## W2MoGe2Si4 in I4mm, neutral W-on-Mo antisite, 36-atom cell
r²SCAN results
density of electronic states g(E) within roughly 0.4 eV on either side of the Fermi level: 0.137 states/eV per atom

## Au$_8$Sn in I4/mmm
optB88-vdW results
density of electronic states g(E) within roughly 0.4 eV on either side of the Fermi level: 0.334 states/eV per atom

## Ni3In in P63/mmc, Mo substituting for In, 1 in 6
r²SCAN results
density of electronic states g(E) within roughly 0.4 eV on either side of the Fermi level: 1.014 states/eV per atom
spin polarization around the Fermi energy: -5.66 %
net spin magnetisation per cell: 0.593 μ_B
maximum local spin moment: 0.083 μ_B

## CrIr$_3$ in Pm$\bar{3}$m, Nb on the Ir site ($\mathrm{Nb_{Ir}}$), 8.33% Nb doping
PBEsol results
density of electronic states g(E) within roughly 0.4 eV on either side of the Fermi level: 0.873 states/eV per atom
spin polarization around the Fermi energy: 26.21 %
net spin magnetisation per cell: 4.445 μ_B
maximum local spin moment: 1.462 μ_B

## rock-salt ZrN in Fm-3m, O substituting for N, 1 in 27
r²SCAN+D3(BJ)-ATM results
density of electronic states g(E) within roughly 0.4 eV on either side of the Fermi level: 0.319 states/eV per atom

## Hf6TiN7 in R-3, neutral N interstitial, 28-atom cell
PBEsol results
density of electronic states g(E) within roughly 0.4 eV on either side of the Fermi level: 0.292 states/eV per atom

## BaPd4SnP2 in P4/mmm, neutral P-on-Pd antisite, 32-atom cell
HSE06 results
density of electronic states g(E) within roughly 0.4 eV on either side of the Fermi level: 0.395 states/eV per atom

## SrMgPt2Zn in I-4m2, neutral Zn-on-Pt antisite, 25-atom cell
HSE06 results
density of electronic states g(E) within roughly 0.4 eV on either side of the Fermi level: 0.317 states/eV per atom

## LaCo$_2$ in P6/mmm
optB88-vdW results
density of electronic states g(E) within roughly 0.4 eV on either side of the Fermi level: 1.099 states/eV per atom
spin polarization around the Fermi energy: -47.95 %
maximum local spin moment: 0.698 μ_B

## TiNbMoS$_6$, freestanding sheet
PBEsol results
remark: doubtful: the average over energy may be far from the value at the Fermi level itself, and can even change the other way
density of electronic states g(E) within roughly 0.4 eV on either side of the Fermi level: 0.631 states/eV per atom

## cabriite (Pd$_2$CuSn), neutral Cu vacancy ($\mathrm{V_{Cu}}$) (next to 8 Pd and 4 Sn), 32-atom simulation cell
r²SCAN results
density of electronic states g(E) within roughly 0.4 eV on either side of the Fermi level: 0.431 states/eV per atom

## SrScPd2Al in I-4m2
MVS results
density of electronic states g(E) within roughly 0.4 eV on either side of the Fermi level: 0.679 states/eV per atom

## Sc$_6$GeTe$_5$ in C2/m
MS0 results
density of electronic states g(E) within roughly 0.4 eV on either side of the Fermi level: 0.520 states/eV per atom

## Ti$_2$RhPtCuAgAl$_2$ in I$\bar{4}$
LDA results
density of electronic states g(E) within roughly 0.4 eV on either side of the Fermi level: 0.588 states/eV per atom

## L12 Ni$_3$Ge, Sb on the Ni site ($\mathrm{Sb_{Ni}}$), 1 of 24 replaced
r²SCAN+rVV10+SOC results
remark: doubtful: the average over energy may be far from the value at the Fermi level itself, and can even change the other way
density of electronic states g(E) within roughly 0.4 eV on either side of the Fermi level: 0.617 states/eV per atom

## Zr$_3$GeN$_2$ in P6$_3$/mmc, neutral Ge vacancy ($\mathrm{V_{Ge}}$), 36-atom simulation cell
PBEsol results
density of electronic states g(E) within roughly 0.4 eV on either side of the Fermi level: 0.400 states/eV per atom

## ZrTi$_3$C$_2$S$_2$ in P3m1, neutral C vacancy ($\mathrm{V_{C}}$) (next to 6 Ti), 32-atom simulation cell
HISS results
density of electronic states g(E) within roughly 0.4 eV on either side of the Fermi level: 0.343 states/eV per atom

## LiSr$_3$IrO$_6$ in R$\bar{3}$c, Ru on the Ir site ($\mathrm{Ru_{Ir}}$), 1 of 4 replaced
vdW-DF-cx results
density of electronic states g(E) within roughly 0.4 eV on either side of the Fermi level: 0.364 states/eV per atom
spin polarization around the Fermi energy: -34.30 %
net spin magnetisation per cell: 8.957 μ_B
maximum local spin moment: 1.773 μ_B

## ScPt9Sn2 in P4/mmm, Bi substituting for Sn, 1 in 4
HISS results
density of electronic states g(E) within roughly 0.4 eV on either side of the Fermi level: 0.323 states/eV per atom

## Sc$_2$Zn$_2$Sn in P4/mbm, neutral Sc vacancy ($\mathrm{V_{Sc}}$), 30-atom simulation cell
PBEsol results
density of electronic states g(E) within roughly 0.4 eV on either side of the Fermi level: 0.627 states/eV per atom

## Ga$_6$NAs$_4$Sb in Cm, neutral Ga vacancy ($\mathrm{V_{Ga}}$) (site 3 of 6), 36-atom simulation cell
r²SCAN results
density of electronic states g(E) within roughly 0.4 eV on either side of the Fermi level: 0.112 states/eV per atom

## Pt$_5$Se$_9$Te in P1
PBEsol results
density of electronic states g(E) within roughly 0.4 eV on either side of the Fermi level: 0.292 states/eV per atom

## MoNi$_9$Al$_2$ in P4/mmm
HSE06 results
density of electronic states g(E) within roughly 0.4 eV on either side of the Fermi level: 0.315 states/eV per atom

## Sc4AuAg2In in R-3m
AM05 results
density of electronic states g(E) within roughly 0.4 eV on either side of the Fermi level: 0.905 states/eV per atom